Computed values

formula; space group; case; functional; lattice thermal conductivity along [001] at 300 K obtained by solving the BTE with r2SCAN force constants [W/mK]
tetragonal B2PN; I-42d; temperature: 300, grain: 20; DFT-r2SCAN; 165.48
pyrochlore Pt2Lu2O7; -; temperature: 300; DFT-r2SCAN; 14.99
tetragonal AlGaMgO4; P4_122; temperature: 300; DFT-r2SCAN; 41.08
Cu2GaAlSe4; I-42m; temperature: 300; DFT-r2SCAN; 6.23